DFT results

formula; symmetry; system; method; result
gallium arsenide (GaAs); #216; C_As at the As core of the Frank partial bounding an intrinsic stacking fault, Burgers vector b = 1/3⟨111⟩, dislocation line ∥ ⟨110⟩, stacking fault plane (111), most stable core found, defect spacing along the line 16.0 Å; DFT (r2SCAN); "nearest-neighbour distance of C in the bulk, charge state -1 2.04 Å; net charge on the carbon atom from Löwdin population analysis, for the bulk defect with total charge -1 -0.75 e"
silicon (Si); #227; substitutional C on the Si site at the core of a vacancy-type Frank partial, Burgers vector 1/3⟨111⟩, line along ⟨110⟩, fault plane (111), core structure: 5/7 ring, with every atom fourfold, one defect per 15.4 Å of line; DFT (r2SCAN); "nearest-neighbour distance of C in the bulk, charge state 0 2.01 Å; net charge on the carbon atom from Löwdin population analysis, for the bulk defect with total charge 0 -0.77 e; ΔV_rel (bulk, q = 0) -25.1 Å3"